Computed values

[PBE+D3(BJ)] CuPt-ordered In2AsSb (space group R3m) (remark: doubtful): N(E) within ~0.2 eV of E_F = 0.024 states/eV per atom